Computed values

Crystal	System	Theory	Remark	Al 2p3/2 core-level shift with respect to the substrate line [eV]
bare amorphous Al2O3 substrate	surface Al atom (bonded to 3 O, and to O of the adsorbate; 0.6 Å below the adsorbate-free surface's top heavy atom) beside reacted EtOH (split into C2H5O (on Al) and H (on O)), coverage = 0.90/nm2	HSE06 ΔSCF on r²SCAN+rVV10 geometries	one small patch, and a learned potential made the glass; other products may be lower	-0.03